{"compound": "Al2SiSe", "space_group": "I-42d", "method": "DFT (r2SCAN)", "bulk modulus B_0 [GPa]": 66}
{"compound": "NaLi2WO3F3", "space_group": "R3", "method": "DFT (PBEsol)", "transverse wave speed c_T in a polycrystalline solid [km s⁻¹]": 2.537, "Debye temperature from elastic constants [K]": 374.2}
{"compound": "HfZrBi", "space_group": "I4/mmm", "method": "DFT (r2SCAN)", "average volume per atom [Å³/atom]": 23.6}
{"compound": "Sc2SbSe", "space_group": "R3m", "method": "DFT (r2SCAN)", "electronic DOS in a window of about ±0.2 eV centered on the Fermi energy [states/eV per atom]": 0.665, "avg. Fermi velocity v_F [10⁵ m/s]": 2.883, "direction-averaged ω_p [eV]": 2.866, "basal-plane Drude plasma energy ħω_p [eV]": 3.232, "c-axis unscreened plasma energy [eV]": 1.938, "directionally averaged resistivity–mean free path product [10⁻¹⁶ Ω m²]": 19.23}